First-principles data

near-interface O vacancy in Al2O3/4H-SiC(0001), 0.5 Å into the amorphous Al2O3 from interface 2, the C face, (000-1), of 4H-SiC against Al2O3, at a site bonded to 1 Al + 1 C
functional: HISS
remark: one site in one model; includes a wider rearrangement of the stack; the carrier is trapped on other atoms nearby; not converged with the cell's size; the same calculation in HSE06 missed its lab check
effective U for charge state 0: 1.86 eV
effective U for charge state -1: -0.66 eV